Sc$_4$Zr(110) slab (No. 87), t$_{film}$ = 15.2 Å; r²SCAN; work function Φ: 2.9 eV
AuAg$_2$(100) slab (No. 71), t$_{film}$ = 10.0 Å; MS0; work function Φ: 4.5 eV
La$_5$As$_4$S(110) slab (No. 139), t$_{film}$ = 9.1 Å; GGA-PBEsol; work function Φ: 3.2 eV
Ti2Zn5Si (Pbam), (100) surface, 13.7 Å film; rev-vdW-DF2; work function Φ: 3.6 eV
Ir2CuO6 (P42/mnm), (100) surface, 6.7 Å film; SOGGA; work function Φ: 6.3 eV
rutile CrO2 (P42/mnm), (100) surface, 6.6 Å film; r²SCAN; work function Φ: 6.6 eV
WIr$_3$, film, in (100) orientation,, thickness ≈ 9 Å, indexed as {0001} in the underlying hexagonal cell, Rh substituted for the outermost Ir; r²SCAN; work function Φ: 5.1 eV
NiCuAl$_4$(10-10) slab (No. 164), t$_{film}$ = 9.8 Å; r²SCAN; work function Φ: 4.2 eV
Ca$_3$InO(11-20) slab (No. 194), t$_{film}$ = 10.2 Å; GGA-PBEsol; work function Φ: 3.3 eV
BaMg2Si2 (I4/mmm), (100) surface, 9.2 Å film; vdW-DF-cx; work function Φ: 2.5 eV
Co$_3$Si(100) slab (No. 63), t$_{film}$ = 9.3 Å; r2SCAN+rVV10; work function Φ: 4.7 eV
SrMgPdSi2 (I-4m2), (100) surface, 6.3 Å film; HSE; work function Φ: 3.6 eV